First-principles data

1. IrAl₃ [P6₃/mmc, #194], substitutional cadmium on the iridium site, 25% Cd: LAK (remark: doubtful: the cells may differ in a second way, such as a distortion that only some of them made, so their differences needn't come from the stated change) mean density of states in a window of roughly ±0.4 eV centred on EF 0.238 states/eV per atom
2. Cu3Au-type VPt₃, substitutional niobium on the vanadium site, 1 in 8: DFT-r2SCAN mean density of states in a window of roughly ±0.4 eV centred on EF 0.792 states/eV per atom, DOS spin polarization near EF 61.72 %, total spin moment per cell 10.3 μ_B, largest atomic spin magnetic moment 1.771 μ_B
3. Sc₄Ge₂N [I4/mmm, #139]: DFT-PBEsol mean density of states in a window of roughly ±0.4 eV centred on EF 0.642 states/eV per atom
4. TiCoNiCu [Pmmm, #47], substitutional gold on the copper site, 1 in 8: DFT-r2SCAN mean density of states in a window of roughly ±0.4 eV centred on EF 0.408 states/eV per atom
5. Nb₈Fe₂PdSb₄ [C2, #5], substitutional titanium on the niobium site, 1 in 16: DFT-PBEsol mean density of states in a window of roughly ±0.4 eV centred on EF 0.792 states/eV per atom
6. Ca₈PdAu₅ [I-4, #82], neutral hydrogen interstitial, 28-atom cell: DFT-r2SCAN mean density of states in a window of roughly ±0.4 eV centred on EF 0.483 states/eV per atom
7. MgYSn2 [I4/mmm]: DFT-PBEsol mean density of states in a window of roughly ±0.4 eV centred on EF 0.463 states/eV per atom
8. Fe₅Co₆In [C2/m, #12]: DFT-r2SCAN mean density of states in a window of roughly ±0.4 eV centred on EF 0.268 states/eV per atom, DOS spin polarization near EF 6.46 %, largest atomic spin magnetic moment 3.113 μ_B
9. CuNb₂Se₆, substitutional sulfur on the selenium site (site 2 of 3) in a sheet, 1 in 18: r2SCAN+rVV10 mean density of states in a window of roughly ±0.4 eV centred on EF 0.346 states/eV per atom
10. Ta4Nb2C3 [P31m], neutral Ta-on-Nb antisite, 27-atom cell: DFT-PBEsol mean density of states in a window of roughly ±0.4 eV centred on EF 0.326 states/eV per atom
11. B2 CoFe [Pm-3m], Cu substituting for Fe, 1 in 16: DFT (LDA) mean density of states in a window of roughly ±0.4 eV centred on EF 0.945 states/eV per atom, DOS spin polarization near EF -63.71 %, total spin moment per cell 66.71 μ_B, largest atomic spin magnetic moment 2.638 μ_B
12. Nb₂WMo₄ [Fmm2, #42], substitutional tantalum on the niobium site (next to 2 Mo, 4 Nb and 2 W), 25% Ta: optB86b-vdW mean density of states in a window of roughly ±0.4 eV centred on EF 0.607 states/eV per atom
13. CaRh2B2 [Fddd]: DFT-PBEsol mean density of states in a window of roughly ±0.4 eV centred on EF 0.223 states/eV per atom
14. hP16-WB₃ [P6₃/mmc, #194], neutral vacant boron site, 48-atom cell: AM05 mean density of states in a window of roughly ±0.4 eV centred on EF 0.137 states/eV per atom
15. HfNi₄Au [F-43m, #216]: DFT-r2SCAN mean density of states in a window of roughly ±0.4 eV centred on EF 0.675 states/eV per atom
16. Ta₂NbMoSe₈ [P-6m2, #187], substitutional vanadium on the niobium site, 1 in 4: HSE06+D3(BJ) mean density of states in a window of roughly ±0.4 eV centred on EF 0.155 states/eV per atom, DOS spin polarization near EF -36.22 %, total spin moment per cell 10.87 μ_B, largest atomic spin magnetic moment 1.768 μ_B
17. Pd₂MnTe₄ [I4₁/amd, #141]: DFT-HSE06 mean density of states in a window of roughly ±0.4 eV centred on EF 0.502 states/eV per atom, DOS spin polarization near EF -18.26 %, largest atomic spin magnetic moment 4.462 μ_B
18. Y₈CuAu₅Zn₂ [I4/mmm, #139]: DFT-HSE06 mean density of states in a window of roughly ±0.4 eV centred on EF 0.485 states/eV per atom
19. La₃CuAl₃Si₂ [P31m, #157], substitutional indium on the silicon site, 1 in 6: DFT-HSE06 mean density of states in a window of roughly ±0.4 eV centred on EF 0.347 states/eV per atom
20. Ca₂PtPd₃Si₄ [P-4m2, #115], neutral antisite calcium on the palladium sublattice (4-fold site), 40-atom cell: DFT-r2SCAN mean density of states in a window of roughly ±0.4 eV centred on EF 0.399 states/eV per atom
21. antiperovskite Cr₃GaN [Pm-3m, #221], substitutional phosphorus on the nitrogen site, 1 in 8: DFT-PBEsol mean density of states in a window of roughly ±0.4 eV centred on EF 1.090 states/eV per atom
22. Ca₅Cu₂In [Fmmm, #69], neutral antisite indium on the calcium sublattice (14-fold site), 32-atom cell: DFT-r2SCAN mean density of states in a window of roughly ±0.4 eV centred on EF 0.638 states/eV per atom
23. SrMn₂Ge₂ [I4/mmm, #139]: DFT-r2SCAN mean density of states in a window of roughly ±0.4 eV centred on EF 0.374 states/eV per atom, DOS spin polarization near EF 3.83 %, largest atomic spin magnetic moment 4.027 μ_B
24. TiPtNiZn [I-4m2, #119]: AM05 (remark: doubtful: the average over energy may be far from the value at the Fermi level itself, and can even change the other way) mean density of states in a window of roughly ±0.4 eV centred on EF 0.689 states/eV per atom
25. HfCu2Al [P63/mmc], neutral Cu interstitial, 32-atom cell: DFT (LDA) mean density of states in a window of roughly ±0.4 eV centred on EF 0.347 states/eV per atom
26. Zr₃Pt₅ [P4/mmm, #123], substitutional titanium on the zirconium site (14-fold site), 1 in 12: DFT-PBEsol mean density of states in a window of roughly ±0.4 eV centred on EF 0.481 states/eV per atom
27. L12 MnNi₃ [Pm-3m, #221]: DFT-r2SCAN mean density of states in a window of roughly ±0.4 eV centred on EF 0.648 states/eV per atom, DOS spin polarization near EF -29.74 %, shear modulus (VRH average) 95.98 GPa, VRH Young's modulus 245.8 GPa, second-order elastic constant C11 257.4 GPa, second-order elastic constant C12 150.8 GPa
28. MoSi2-type Cr₂Al, substitutional zinc on the aluminum site, 1 in 9: DFT-PBEsol mean density of states in a window of roughly ±0.4 eV centred on EF 0.778 states/eV per atom
29. Ta₄V₂Si₅ [C2/c, #15], substitutional arsenic on the silicon site (next to 3 Si, 5 Ta and 2 V), 1 in 20: DFT (LDA) mean density of states in a window of roughly ±0.4 eV centred on EF 0.566 states/eV per atom
30. La2CrAl3 [P63/mmc], Mo substituting for Cr, 1 in 6: DFT-r2SCAN mean density of states in a window of roughly ±0.4 eV centred on EF 0.593 states/eV per atom, DOS spin polarization near EF -3.90 %, total spin moment per cell 15.39 μ_B, largest atomic spin magnetic moment 3.704 μ_B
31. Pd₃NiSi₄ [Pm, #6], neutral vacant silicon site (site 3 of 4), 32-atom cell: r2SCAN+SOC mean density of states in a window of roughly ±0.4 eV centred on EF 0.243 states/eV per atom
32. L21 Co₂FeAl, substitutional palladium on the cobalt site, 1 in 16: DFT-HSE06 mean density of states in a window of roughly ±0.4 eV centred on EF 0.326 states/eV per atom, DOS spin polarization near EF -18.06 %, total spin moment per cell 41.54 μ_B, largest atomic spin magnetic moment 3.232 μ_B